Compound & Space group & Functional & Result \\
\hline
Ti₇Mg₂C₇O₂ & I4/mmm, no. 139 & r2SCAN+rVV10 & density 4.62 g/cm³; energy above the lowest-energy combination of other phases 64 meV/atom; E_coh per atom 6.82 eV per atom; total density of states (TDOS) at E_F 0.10 per eV per atom \\
In₉Cd₅Ni₂₁Sb₇ & P-6, no. 174 & r2SCAN & density 8.58 g/cm³; energy above the lowest-energy combination of other phases 64 meV/atom; E_coh per atom 3.52 eV per atom; total density of states (TDOS) at E_F 0.65 per eV per atom \\
AuCa₂N & R-3m, no. 166 & r2SCAN & density 6.01 g/cm³; energy above the lowest-energy combination of other phases 17 meV/atom; E_coh per atom 4.00 eV per atom \\
Ta₄Ir₄Sr₄Ba₃KO₂₄ & P-3m1, no. 164 & r2SCAN & density 8.36 g/cm³; energy above the lowest-energy combination of other phases 41 meV/atom; E_coh per atom 6.15 eV per atom; total density of states (TDOS) at E_F 0.16 per eV per atom \\